RuAl alloyed with 2.8% Pt occupying Ru sites by VASP (PBEsol), unrelaxed => antiphase boundary energy on the slip plane 1103 mJ/m², antiphase boundary energy γ_APB in the cross-slip plane 1423 mJ/m², relative lattice constant change Δa/a due to the solute 0.0680 %
Al3Li alloyed with 3% Be occupying Li sites by our DFT code (PBE) => antiphase boundary energy on the slip plane 109 mJ/m², antiphase boundary energy γ_APB in the cross-slip plane 50 mJ/m², relative lattice constant change Δa/a due to the solute -0.385 %